Calculations on Ba2P (Fm-3m) with HISS+SOC yield a calculated band gap of 0.00 eV.
With GW (G₀W₀@HSE06), we obtain for Al3GaO4 (P1) (+2.4% uniaxial strain along [001]) a calculated band gap of 4.39 eV.
Calculations on rhombohedral InGaZnO₄ (#160) (at 5 GPa) with r2SCAN+D3(BJ)-ATM yield a calculated band gap of 1.89 eV. Measurements on InGaZnO4 (R-3m) at ambient pressure find a band gap of 3.5 eV (single crystal).
With HSE06, we obtain for Fe2Ga2Ge (P-3m1) (remark: not the ground state) a calculated band gap of 0.00 eV.